Calculated properties

With RPA, on RPBE's structures, we obtain for the (0001) surface of LiPdCu [P3m1] an OH adsorption energy E<sub>ads</sub> calculated within the random-phase approximation (RPA) of -1.16 eV. Calculations on SrGd2O4 [Pnma] with HSE06 hybrid DFT yield a computed minimum direct band gap of 5.07 eV.